Computed values

| Formula | Space group | System | Theory | Remark | Result |
|---|---|---|---|---|---|
| AlInNAs | Pmm2, No. 25 | - | DFT (r2SCAN) | without LO-TO splitting | highest optical phonon frequency at Γ 595 1/cm |
| Ni₆CoMn | P4/mmm, No. 123 | ε_biax = +4.5% in the (001) plane | MEAM (force field) | - | atomic volume 11.5 A^3/atom |
| KAuSeO6 | P312 | - | GW (G₀W₀@PBE) | - | computed E_gap 2.88 eV |
| Sn₃VO₈ | P2, No. 3 | - | PBE+U | - | net magnetic moment μ 0.08 Bohr magnetons per atom |
| In2Al2PBi3 | Pmm2 | +0.75% shear strain between [001] and [100] | DFT (PBE) | - | strain-induced change in total energy 0.150 meV/atom; shear stress τ 0.194 GPa |
| ordered Sn₀.₅Ge₀.₅Se | Pmn2₁, No. 31 | - | rev-vdW-DF2 | doubtful | effective mass of electrons 0.22 m₀ |
| ordered Hf₀.₂₅Ti₀.₇₅O₂ | P-4m2, No. 115 | - | DFT (PBE) | - | density 5.938 g/cm^3; mean NN distance 1.937 Å; a-axis lattice constant 3.448 Å; c-axis lattice parameter 10.59 Å; average distance from the Ti site to its 4 nearest neighbors 1.921 Å |
| ZrLu₃P₄ | Pm-3m, No. 221 | - | PET-OMAD-S (machine-learned potential) | - | lowest zone-centre optic mode frequency (negative when imaginary) 48.51 1/cm |
| MnTiSr₂O₆ | P4/mmm, No. 123 | - | DFT (PBEsol) | not the ground state | atomic volume 11.3 A^3/atom |
| In2Ga3AuSb6 | P3m1 | - | DFT (PBE) | - | formation enthalpy -0.07 eV/atom |
| Ni₉Na₅As₇ | P-6, No. 174 | - | DFT (PBE) | - | net magnetic moment μ 0.00 Bohr magnetons per atom |
| HgMgS2 | P63mc | - | PET-OMAD-S (machine-learned potential) | - | lowest zone-centre optic mode frequency (negative when imaginary) 21.65 1/cm |